EV93 predicts that MgPbSnS3 [P3m1] has a computed Eg (direct) of 0.948 eV.
DFT-PBEsol predicts that PbSr2Se3 [P-3m1] has a volume of 29.4 Å3/atom.
PBEsol+D3(BJ) predicts that SnAuCu [R-3m] has a DOS within ~0.2 eV of EF of 0.353 states/eV per atom.
DFT-PBEsol gives Sr3Sc2O5S [P4/mmm] a formation energy from the elements of -3.06 eV atom⁻¹.